## gaseous OAc⁻, anion of: the neutral radical of the acetato ligand
ωB97M-V//ωB97X-D3(BJ) results
2S+1 (ground state): 1

## gaseous Ta(OH)4⁻, anion of: tetrahydroxotantalum
ωB97M-V//ωB97X-D3(BJ) results
2S+1 (ground state): 1

## gaseous Ge(OtBu)2
ωB97M-V//PBE0-D3(BJ) results
ground-state 2S+1: 1

## gaseous ReO2(NH2)⁻, anion of: amidodioxorhenium
ωB97M-V//ωB97X-D3(BJ) results
2S+1 (ground state): 2

## gaseous Rh(iPr-amd)(CO)2⁺, cation of: dicarbonyl(N,N'-diisopropylacetamidinato)rhodium
ωB97M-V//ωB97X-D3(BJ) results
2S+1 (ground state): 2

## gaseous TaF2(OH)⁻, anion of: difluoro(hydroxo)tantalum
ωB97M-V//ωB97X-D3(BJ) results
2S+1 (ground state): 2

## gaseous Rh(hfac)(CO)2, hfac: hexafluoroacetylacetonate
ωB97M-V//PBE0-D3(BJ) results
2S+1 of the ground state: 1

## gaseous Zr(O)H⁺, cation of: hydridooxozirconium
ωB97M-V//ωB97X-D3(BJ) results
2S+1 (ground state): 1

## gaseous IrCl(NH2), name: amidochloroiridium
ωB97M-V//ωB97X-D3(BJ) results
remark: a ground state's spin is unsure
2S+1 (ground state): 2

## gaseous NiCl2(NCMe)⁻, in loosely held pieces, anion of: (acetonitrile)dichloronickel
ωB97M-V//ωB97X-D3(BJ) results
2S+1 (ground state): 2

## gaseous ZrF3
ωB97M-V//PBE0-D3(BJ) results
ground-state 2S+1: 2

## gaseous Mo(iPrCp)⁺, rearranged, cation of: (isopropylcyclopentadienyl)molybdenum
ωB97M-V//ωB97X-D3(BJ) results
2S+1 (ground state): 3

## gaseous PtF
ωB97M-V//PBE0-D3(BJ) results
ground-state 2S+1: 2

## gaseous LaF⁻, anion of: lanthanum monofluoride
ωB97M-V//ωB97X-D3(BJ) results
2S+1 (ground state): 2

## gaseous MoO2Cl
ωB97M-V//PBE0-D3(BJ) results
2S+1 of the ground state: 2

## gaseous AlH(NiPr2)⁻, anion of: (diisopropylamido)hydridoaluminium
ωB97M-V//ωB97X-D3(BJ) results
2S+1 (ground state): 1